Calculated properties

rock-salt CdS [Fm-3m], +0.5% biaxial strain in the (110) plane
functional: LDA
strain energy: 0.385 meV per atom
mean biaxial stress (tension positive): 0.660 GPa

Ni2SiO4 [Fd-3m], +1.6% biaxial strain in the (110) plane
functional: SevenNet-0 (machine-learned potential)
strain energy: 4.462 meV per atom
mean biaxial stress (tension positive): 4.641 GPa

GeSb4Se7 [P-3m1], +3% shear strain between [1-100] and [0001]
functional: rVV10
strain energy: 2.266 meV per atom
tangential stress: 0.897 GPa

hexagonal-diamond Ge [P63/mmc], +2% uniaxial strain along [1-100], other dimensions held
functional: PBEsol
strain energy: 3.626 meV per atom
uniaxial tensile stress (negative in compression): 2.515 GPa

SiGeO4 [Cc], +1.6% biaxial strain in the (001) plane
functional: r²SCAN-L
strain energy: 0.871 meV per atom
mean biaxial stress (tension positive): 1.353 GPa

AgHg2GaTe4 [I-42m], -1.2% biaxial strain in the (001) plane
functional: LDA
strain energy: 1.345 meV per atom
mean biaxial stress (tension positive): -0.576 GPa

Si3Ge2Sn [#119], ε_[001] = -2.4%, uniaxial
functional: LDA
strain energy: 3.760 meV per atom
uniaxial tensile stress (negative in compression): -2.128 GPa

InGaS2Se [#36], ε_[010] = -1.5%, uniaxial
functional: r²SCAN+D3(BJ)
strain energy: 0.600 meV per atom
uniaxial tensile stress (negative in compression): -0.566 GPa

ordered Hg0.75Zn0.25S0.25Te0.75 [#160], +2.4% biaxial strain in (11-20), no Poisson relaxation
functional: Stillinger-Weber (force field)
strain energy: 11.71 meV per atom
mean biaxial stress (tension positive): 2.519 GPa

ordered Mg0.5Zn0.5O [#123], ε_[110] = -1.5%, uniaxial
functional: PET-MAD-S 1.6 (machine-learned potential)
strain energy: 1.439 meV per atom
uniaxial tensile stress (negative in compression): -3.314 GPa

SrCO3 [R3m], -1.5% uniaxial strain along [0001]
functional: SCAN
strain energy: 0.685 meV per atom
uniaxial tensile stress (negative in compression): -0.655 GPa

SiO2 [C2221], +4.5% uniaxial strain along [001]
functional: r²SCAN+D3(BJ)
remark: doubtful: the cell's symmetry or starting geometry may have kept it from a lower structure
strain energy: 6.369 meV per atom
uniaxial tensile stress (negative in compression): 0.681 GPa

ordered Mg0.5Cd0.5O [#166], (0001)-plane biaxial strain: +2.4%
functional: PBEsol+D3(BJ)
strain energy: 10.12 meV per atom
mean biaxial stress (tension positive): 6.225 GPa

ScAuO2 [#166], +3% biaxial strain in (0001), no Poisson relaxation
functional: AM05
strain energy: 20.21 meV per atom
mean biaxial stress (tension positive): 7.390 GPa

indium disilicate [#12], ε_[001] = +1%, uniaxial
functional: r2SCAN
strain energy: 0.581 meV per atom
uniaxial tensile stress (negative in compression): 1.563 GPa

SnSi2Ge3 [#156], (0001)-plane biaxial strain: -1.5%
functional: MS0
strain energy: 7.062 meV per atom
mean biaxial stress (tension positive): -2.918 GPa